Calculations on an O atom (bonded to 1 Ga and 2 Zn; 2.96 Å from the defect) at an O vacancy holding two H (charge +2; as one H on metal and a hydroxyl; the missing O was bonded to 2 Ga and 1 Zn; nearest metals Ga at 1.8 Å, Zn at 2.0 Å, Ga at 2.7 Å, Zn at 3.1 Å and Zn at 3.6 Å) in InGaZnO4 in a low-density amorphous state at 5.24 g/cm³ with LAK on r²SCAN geometries (remark: such values missed their lab check; a learned potential made the glass; the sign means little, as η is near 1) yield an oxygen-17 quadrupolar coupling C_Q of -4.32 MHz.